Simulation summary

Task: estimate the PBE result for ordered Zr0.25Ti0.75 in Imm2.
Answer: Ti–neighbour distance averaged over the 12 closest atoms 2.988 Å